Computed values

## Na3Sn4Cl12 (Im-3)
r2SCAN+rVV10 results
ε_1 at 633 nm: 3.7
imaginary part of the dielectric function at 633 nm: 0.04

## Cu2HfIn (P63/mmc)
r2SCAN results
ε_1 at 633 nm: 9.8
imaginary part of the dielectric function at 633 nm: 25

## MgRhZn (Imma)
r2SCAN results
ε_1 at 633 nm: -5.6
imaginary part of the dielectric function at 633 nm: 13

## MgZrAuIn (Pmmm)
r2SCAN results
ε_1 at 633 nm: 0.45
imaginary part of the dielectric function at 633 nm: 13

## Ag₆Au₅Bi (Cmmm)
r2SCAN results
ε_1 at 633 nm: -20
imaginary part of the dielectric function at 633 nm: 11

## UNi2Si2 (I4/mmm)
r2SCAN results
ε_1 at 633 nm: -1.4
imaginary part of the dielectric function at 633 nm: 16

## Mg₃Cu₈In (R3m)
r2SCAN results
ε_1 at 633 nm: -12
imaginary part of the dielectric function at 633 nm: 15

## Mg₅Rh₄Cu (P4/mmm)
r2SCAN results
ε_1 at 633 nm: -8.6
imaginary part of the dielectric function at 633 nm: 14

## BaMgIrGa₂ (P4/mmm)
r2SCAN results
ε_1 at 633 nm: 12
imaginary part of the dielectric function at 633 nm: 12

## Dy₃Ni₆Ga₂ (Im3̄m)
r2SCAN results
ε_1 at 633 nm: -15
imaginary part of the dielectric function at 633 nm: 28

## LaAl₄ (Imma)
r2SCAN results
ε_1 at 633 nm: -10
imaginary part of the dielectric function at 633 nm: 35

## Ba₆Pt₂NBr₃ (C2/m)
r2SCAN+rVV10 results
ε_1 at 633 nm: 5.8
imaginary part of the dielectric function at 633 nm: 0.78

## LaAu2 (I41/amd)
r2SCAN results
ε_1 at 633 nm: -2.7
imaginary part of the dielectric function at 633 nm: 14

## Mg₅Rh₆Si (Cmmm)
r2SCAN results
ε_1 at 633 nm: -3.7
imaginary part of the dielectric function at 633 nm: 16

## Y₂Ni₆B (R3̄m)
r2SCAN results
ε_1 at 633 nm: 2.2
imaginary part of the dielectric function at 633 nm: 28

## LaHfCu (P4/nmm)
r2SCAN results
ε_1 at 633 nm: -7.1
imaginary part of the dielectric function at 633 nm: 19

## LaYScMg (F4̄3m)
r2SCAN results
ε_1 at 633 nm: -4.2
imaginary part of the dielectric function at 633 nm: 22

## Y3PtSi3 (C2/m)
r2SCAN results
ε_1 at 633 nm: 6.6
imaginary part of the dielectric function at 633 nm: 14

## Mg₃Pd₄Zn₄ (I4/mmm)
r2SCAN results
ε_1 at 633 nm: -13
imaginary part of the dielectric function at 633 nm: 6.6

## Ni5P2 (Ibam)
r2SCAN results
ε_1 at 633 nm: -4.4
imaginary part of the dielectric function at 633 nm: 20

## Li₃ScCd₄ (P4/mmm)
r2SCAN results
ε_1 at 633 nm: -8.6
imaginary part of the dielectric function at 633 nm: 14

## YScPdCu (Amm2)
r2SCAN results
ε_1 at 633 nm: -6.6
imaginary part of the dielectric function at 633 nm: 13

## Pd₁₄GaSn (P4/mmm)
r2SCAN results
ε_1 at 633 nm: -12
imaginary part of the dielectric function at 633 nm: 19

## Ag6Ga (R-3m)
r2SCAN results
ε_1 at 633 nm: -16
imaginary part of the dielectric function at 633 nm: 4.7

## Nb₆MnSn (Pm3̄)
r2SCAN results
ε_1 at 633 nm: -9.5
imaginary part of the dielectric function at 633 nm: 30

## LaRh₂B₂ (Fddd)
r2SCAN results
ε_1 at 633 nm: 9.5
imaginary part of the dielectric function at 633 nm: 13

## SrPt₅Si₃ (Cmcm)
r2SCAN results
ε_1 at 633 nm: 1.2
imaginary part of the dielectric function at 633 nm: 19

## MnFeAl2 (P4/mmm)
r2SCAN results
ε_1 at 633 nm: 3.9
imaginary part of the dielectric function at 633 nm: 19

## ZrPt₉Sn₂ (P4/mmm)
r2SCAN results
ε_1 at 633 nm: 21
imaginary part of the dielectric function at 633 nm: 38

## Sr₂RhSn₂ (C2/m)
r2SCAN results
ε_1 at 633 nm: 1.1
imaginary part of the dielectric function at 633 nm: 14

## Sr₅Ga₆ (Cmmm)
r2SCAN results
ε_1 at 633 nm: -0.87
imaginary part of the dielectric function at 633 nm: 13

## Mg₆PdCu₂ (Immm)
r2SCAN results
ε_1 at 633 nm: -22
imaginary part of the dielectric function at 633 nm: 13